Computed values

formula; symmetry; case; method; shortest Mn nearest-neighbour distance [angstrom]; largest Mn–ligand distance in the first coordination shell [angstrom]
Mn2CoGe; F-43m; -2% biaxial strain in the (001) plane; DFT-r2SCAN; 2.577; 2.577